Calculated properties

YScInN3 [Pmmn], (010) surface, 4.7 Å film by HSE => calculated band gap 2.36 eV
monoclinic InNbO4, (010)-oriented surface, film thickness 17.4 Å by HSE03 => calculated band gap 4.58 eV
PdTl2Br2Cl4 [I4/mmm, No. 139], (100)-oriented surface, film thickness 6.9 Å by HSE => calculated band gap 1.92 eV
Mg2LaPd [Cmcm, No. 63], (100)-oriented surface, film thickness 10.7 Å by optB88-vdW => calculated band gap 0.00 eV
Ca3W2N6 [I4/mmm, No. 139], (101)-oriented surface, film thickness 11.4 Å by HISS+SOC => calculated band gap 1.56 eV
ordered In0.25Al0.75P [Cm, No. 8], (010)-oriented surface, film thickness 3.9 Å by HSE => calculated band gap 2.93 eV
TiTa4C4 [I4/m, No. 87] by OFR2 => calculated band gap 0.00 eV
Zr2AuB2 [Cmmm, No. 65], (110)-oriented surface, film thickness 9.1 Å by GGA-PBEsol => calculated band gap 0.00 eV
LiCl [P6_3/mmc, No. 194] by PBEsol+D3(BJ) => calculated band gap 6.15 eV [measured: LiCl (rock salt, Fm-3m): band gap = 9.4 eV (mostly low-temperature values)]
Ti2Ru4PtAl3 [R3m, No. 160], (11-20)-oriented surface, film thickness 8.5 Å by r²SCAN => calculated band gap 0.00 eV
Ca2Au3Zn6 [P-62m, No. 189], (10-10)-oriented surface, film thickness 6.6 Å by GGA-PBEsol => calculated band gap 0.00 eV
CsRbHOCl [Cm, No. 8], (010)-oriented surface, film thickness 6.5 Å by N12 => calculated band gap 2.31 eV
ZrTa2 [P6_3/mmc, No. 194], (10-10)-oriented surface, film thickness 14.4 Å by r²SCAN => calculated band gap 0.00 eV
Ba3NF3 [P2_1/m, No. 11], (010)-oriented surface, film thickness 4.0 Å by HSE => calculated band gap 1.68 eV
Fe4Pd4Ni [I4/mmm, No. 139], (100)-oriented surface, film thickness 8.0 Å by HSEsol => calculated band gap 0.00 eV
InSn2Se4 [I-42d, No. 122], (110)-oriented surface, film thickness 7.0 Å by MS-B86bl => calculated band gap 0.00 eV
MgCdTe2 [Cm] by HSE03 => calculated band gap 2.13 eV
CuP4 [P2_1/c, No. 14], (010)-oriented surface, film thickness 9.7 Å by v2-sregTM => calculated band gap 0.00 eV
Rh2Co3Ni [P3m1] by HSE => calculated band gap 0.00 eV
VMo [Pm-3m, No. 221] by r²SCAN+rVV10 => calculated band gap 0.00 eV
Y2Ag2Ga3 [C2/m, No. 12] by HSE => calculated band gap 0.00 eV
Ag3Zn3Al2 [C2/m], (010) surface, 6.9 Å film by HSE => calculated band gap 0.00 eV
TiRuAgAl [I-4m2, No. 119] by r²SCAN+rVV10 => calculated band gap 0.00 eV
Sr2GeNAs [P2_1/m, No. 11], (010)-oriented surface, film thickness 3.9 Å by GGA-PBEsol => calculated band gap 0.70 eV
ZnMoN2 [P6_3mc, No. 186], (11-20)-oriented surface, film thickness 4.3 Å by r²SCAN (remark: doubtful: the gap is so narrow that the bands may be crossed or inverted) => calculated band gap 0.14 eV
MgPd2As, slab model of the (001) surface, thickness: approx. 8 Å, indexing: ordered cell by v2-sregTM => calculated band gap 0.00 eV
Pt5Pd3 [P4/mmm, No. 123], (110)-oriented surface, film thickness 5.9 Å by optB88-vdW => calculated band gap 0.00 eV
VPt [P4/mmm, No. 123], (101)-oriented surface, film thickness 15.4 Å by r²SCAN => calculated band gap 0.00 eV
Ag2GeSSe2 [Cmc2_1, No. 36], (010)-oriented surface, film thickness 7.1 Å by r²SCAN => calculated band gap 1.34 eV
CdZnS2, (110) film, about 10 Å thick ({21-30} on the underlying hexagonal axes), with Se for the outermost S by r²SCAN => calculated band gap 1.89 eV
BaAl2Te4 [P4/nbm, No. 125], (101)-oriented surface, film thickness 13.1 Å by HSE => calculated band gap 2.47 eV
V2MoCr [P4/mmm, No. 123], (110)-oriented surface, film thickness 8.4 Å by HSE => calculated band gap 0.00 eV